- Hg2Zn3SSe4 in R3m: B3PW91 calculated minimum direct band gap 1.132 eV
- HfPd2Au in I4/mmm: HISS near-Fermi-level density of states (DOS, window half-width ≈ 0.2 eV) 0.248 states/eV per atom, ⟨v_F⟩ 7.810 10⁵ m/s
- V2Pb in I4/mmm, in the Ta2Pb lattice: vdW-DF3-opt1 near-Fermi-level density of states (DOS, window half-width ≈ 0.2 eV) 0.870 states/eV per atom, ⟨v_F⟩ 2.776 10⁵ m/s
- CuGaSeTe in Cc: HISS volume 24.4 A^3/atom
- Rb2P5N in Fmmm: r²SCAN (remark: doubtful) static dielectric constant 7.7
- HfSnO4 in Cmmm: HSE06 calculated bandgap 4.17 eV
- GaAl4As3Bi2 in R3m, in the GaAl4As3Sb2 lattice: GGA-PBEsol calculated bandgap 0.00 eV
- FeIr4Ge3 in P4/mmm: rev-vdW-DF2 (remark: doubtful: it includes the strain energy of another functional's geometry) formation energy from the elements 0.03 eV/atom